## GePb5Sn2 (P3m1), uniaxial [0001] strain of +1.5%
GGA-PBEsol results
density of states N(E) averaged over approximately EF ± 0.4 eV: 0.324 states/eV per atom
energy relative to the unstrained structure: 0.811 meV atom⁻¹
axial stress under uniaxial loading (tensile positive): 0.405 GPa

## TiWCN (P3), at 5 GPa
WC results
density of states N(E) averaged over approximately EF ± 0.4 eV: 0.349 states/eV per atom

## Mo3S2Te6V (Pmm2), under biaxial strain of +1.5% in the (010) plane
LDA results
density of states N(E) averaged over approximately EF ± 0.4 eV: 0.357 states/eV per atom
energy relative to the unstrained structure: 4.986 meV atom⁻¹
⟨σ∥⟩ (tension positive): 2.375 GPa

## Ru11Rh (Amm2), +2.4% biaxial strain in the (010) plane
r²SCAN results
density of states N(E) averaged over approximately EF ± 0.4 eV: 0.864 states/eV per atom
⟨σ∥⟩ (tension positive): 15.27 GPa

## N7Nb2Ti5 (C2/m), under biaxial strain of +0.75% in the (010) plane
GGA-PBE results
density of states N(E) averaged over approximately EF ± 0.4 eV: 0.449 states/eV per atom
energy relative to the unstrained structure: 1.936 meV atom⁻¹
⟨σ∥⟩ (tension positive): 4.120 GPa

## Ta3Ir2Co6Al (Cm), at 12 GPa
GGA-PBE results
density of states N(E) averaged over approximately EF ± 0.4 eV: 1.052 states/eV per atom

## La2O9Ti3Y (P-3m1)
GGA-PBE results
density of states N(E) averaged over approximately EF ± 0.4 eV: 0.425 states/eV per atom

## CoRhRu2 (Pmm2), +3% biaxial strain parallel to (001), zero out-of-plane strain
GGA-PBEsol results
density of states N(E) averaged over approximately EF ± 0.4 eV: 1.271 states/eV per atom
highest spin moment of any atom: 1.361 μ_B
⟨σ∥⟩ (tension positive): 18.40 GPa

## Mo3S6Se2Ta (P3m1)
LDA results
density of states N(E) averaged over approximately EF ± 0.4 eV: 0.181 states/eV per atom

## Al8Mn4Sc (I4/mmm), uniaxial [100] strain of +1.5%
GGA-PBEsol results
density of states N(E) averaged over approximately EF ± 0.4 eV: 0.657 states/eV per atom
energy relative to the unstrained structure: 2.530 meV atom⁻¹
axial stress under uniaxial loading (tensile positive): 3.981 GPa

## Ge2Hf5Si6W3 (Pmm2), uniaxial [010] strain of +1.2%
GGA-PBEsol results
density of states N(E) averaged over approximately EF ± 0.4 eV: 0.435 states/eV per atom
energy relative to the unstrained structure: 0.888 meV atom⁻¹
axial stress under uniaxial loading (tensile positive): 1.621 GPa

## ReSSe (P-6m2), in the unit cell of WSeS
LDA results
density of states N(E) averaged over approximately EF ± 0.4 eV: 0.789 states/eV per atom
highest spin moment of any atom: 0.001 μ_B

## CuNiSe2 (P3m1), under biaxial strain of +1% in the (0001) plane
GGA-PBEsol results
density of states N(E) averaged over approximately EF ± 0.4 eV: 0.550 states/eV per atom
energy relative to the unstrained structure: 1.678 meV atom⁻¹
⟨σ∥⟩ (tension positive): 1.654 GPa

## Lu2Mg9Sc (P-3m1), in the unit cell of Lu2ScTl9
GGA-PBE results
density of states N(E) averaged over approximately EF ± 0.4 eV: 0.843 states/eV per atom

## Pt2S2SeTe (C2/m), +0.5% uniaxial strain along [010]
r²SCAN+D3(BJ) results
density of states N(E) averaged over approximately EF ± 0.4 eV: 0.182 states/eV per atom
energy relative to the unstrained structure: 0.262 meV atom⁻¹
axial stress under uniaxial loading (tensile positive): 0.525 GPa

## Cr2Sc (P63/mmc)
r²SCAN results
density of states N(E) averaged over approximately EF ± 0.4 eV: 1.339 states/eV per atom

## C7Hf6Ti (R-3m)
GGA-PBEsol results
density of states N(E) averaged over approximately EF ± 0.4 eV: 0.155 states/eV per atom

## PdPtSi2 (P21/m)
LDA results
density of states N(E) averaged over approximately EF ± 0.4 eV: 0.260 states/eV per atom

## Ba2Cu3LaO7 (Pmmm), P = 7.5 GPa
r²SCAN results
density of states N(E) averaged over approximately EF ± 0.4 eV: 0.263 states/eV per atom

## S2W (Pa-3)
LDA results
density of states N(E) averaged over approximately EF ± 0.4 eV: 1.025 states/eV per atom
G_VRH: 61.19 GPa
isotropic Young's modulus in the Voigt–Reuss–Hill (VRH) scheme: 164.4 GPa
Poisson's ratio (Hill): 0.344
speed of sound (longitudinal, polycrystalline): 5.541 km/s
transverse sound velocity vt of the polycrystalline aggregate: 2.704 km/s
experimental value: S2W (P63/mmc): Young's modulus = 302.4 GPa (monolayer)

## yavapaiite-type BaMoO8P2, under biaxial strain of +1% in the (001) plane
LDA results
remark: doubtful
density of states N(E) averaged over approximately EF ± 0.4 eV: 0.250 states/eV per atom
spin polarisation in the vicinity of the Fermi level: 90.69 %

## CHfN5Zr5 (P3m1)
GGA-PBE results
density of states N(E) averaged over approximately EF ± 0.4 eV: 0.298 states/eV per atom

## CuI2P2Ru2 (F-43m), uniaxial [111] strain of -1%
GGA-PBE results
density of states N(E) averaged over approximately EF ± 0.4 eV: 0.436 states/eV per atom
energy relative to the unstrained structure: 0.778 meV atom⁻¹

## ordered W0.5Mo0.5B2 (P-6m2)
TPSS results
density of states N(E) averaged over approximately EF ± 0.4 eV: 0.272 states/eV per atom